Calculated properties

| formula | space group | theory | result | experiment |
|---|---|---|---|---|
| Au7ZnAl2 | I4/mmm | r2SCAN meta-GGA | density 14.07 g/cm³; energy above competing phases 19 meV/atom; cohesive energy 3.47 eV/atom; states at Fermi level 0.29 per eV per atom | - |
| LiAgI2 | P3m1 | r2SCAN meta-GGA | density 4.46 g/cm³; energy above competing phases 3 meV/atom; cohesive energy 2.59 eV/atom | - |
| pyrochlore neodymium zirconate | - | r2SCAN meta-GGA | density 6.31 g/cm³; energy above competing phases -27 meV/atom | density 6270 kg/m³ |
| RbTlGeS3 | C2/m | r²SCAN+rVV10 | density 4.49 g/cm³; energy above competing phases -7 meV/atom; cohesive energy 3.57 eV/atom | - |